{"compound": "SiH3CH3* on Si-terminated Mo3Si(110) precovered by CH3* at 7.4 nm⁻²", "system": "1.35 nm² of surface per periodic cell", "method": "rev-vdW-DF2", "remark": "the layer rearranges into a higher form than its reference, and a lower one may exist; the layer has a lower arrangement that the search missed", "shortest bond between an Si atom of the adsorbate and an Si atom of the surface [angstrom]": 2.43, "d_min(Si–Mo), adsorbate Si to surface Mo [angstrom]": 2.46, "d_min(H–Mo), adsorbate H to surface Mo [angstrom]": 1.79, "d_min(H–Si), adsorbate H to surface Si [angstrom]": 1.68, "adsorbate C–H bond length [angstrom]": 1.10, "adsorbate C–Si bond length [angstrom]": 1.88}
{"compound": "SiH2CH3 adsorbed on Si-terminated NbSi2(10-12) precovered with 16.3 F per nm²", "system": "1.53 nm² cell", "method": "rev-vdW-DF2", "remark": "the surface itself rearranges; the layer rearranges into a higher form than its reference, and a lower one may exist; the layer has a lower arrangement that the search missed; may include a further rebuilding of the surface", "shortest bond between an Si atom of the adsorbate and an Si atom of the surface [angstrom]": 2.45, "maximum C–H bond distance in the adsorbate [angstrom]": 1.10, "adsorbate C–Si bond length [angstrom]": 1.87, "adsorbate Si–H bond length [angstrom]": 1.49}
{"compound": "SiH2I adsorbed on (112)-oriented, Si-terminated tetragonal WSi2 after prior adsorption of 14.5 F atoms/nm²", "system": "1.24 nm² of surface per periodic cell", "method": "rev-vdW-DF2", "remark": "the surface itself rearranges; the layer rearranges into a lower form than its reference; the layer has a lower arrangement that the search missed; may include a further rebuilding of the surface", "shortest bond between an Si atom of the adsorbate and an Si atom of the surface [angstrom]": 2.40, "adsorbate Si–H bond length [angstrom]": 1.49, "adsorbate Si–I bond length [angstrom]": 2.48}
{"compound": "SiHCl2 adsorbed on Ni/Si-terminated NiSi(111) precovered with 0.6 iPr-dad per nm²", "system": "1.54 nm² cell, iPr-dad: 1,4-diisopropyl-1,4-diazabutadiene", "method": "rev-vdW-DF2", "shortest bond between an Si atom of the adsorbate and an Si atom of the surface [angstrom]": 2.34, "maximum Cl–Si bond distance in the adsorbate [angstrom]": 2.10, "adsorbate Si–H bond length [angstrom]": 1.49}
{"compound": "SiHI2 adsorbed on Si-terminated TaSi2(10-12) precovered with 7.9 Br per nm²", "system": "1.53 nm² of surface per periodic cell", "method": "rev-vdW-DF2", "remark": "the surface itself rearranges; the layer has a lower arrangement that the search missed; may include a further rebuilding of the surface", "shortest bond between an Si atom of the adsorbate and an Si atom of the surface [angstrom]": 2.39, "maximum I–Si bond distance in the adsorbate [angstrom]": 2.50, "adsorbate Si–H bond length [angstrom]": 1.49}
{"compound": "SiHI2 adsorbed on Ru/Si-terminated CsCl-type RuSi(110) precovered with 14.4 Si per nm²", "system": "0.97 nm² cell", "method": "rev-vdW-DF2", "shortest bond between an Si atom of the adsorbate and an Si atom of the surface [angstrom]": 2.34, "adsorbate I–Si bond length [angstrom]": 2.49, "adsorbate Si–H bond length [angstrom]": 1.50}
{"compound": "SiH2Cl adsorbed on the F-precovered Si-terminated C54-TiSi2(111) surface (15.4 F/nm²)", "system": "1.36 nm² of surface per periodic cell", "method": "rev-vdW-DF2", "remark": "the surface itself rearranges; the layer rearranges into a lower form than its reference; an adsorbed state may be short-lived; the layer has a lower arrangement that the search missed; may include a further rebuilding of the surface", "shortest bond between an Si atom of the adsorbate and an Si atom of the surface [angstrom]": 2.35, "adsorbate Si–H bond length [angstrom]": 1.48, "adsorbate Si–Cl bond length [angstrom]": 2.06}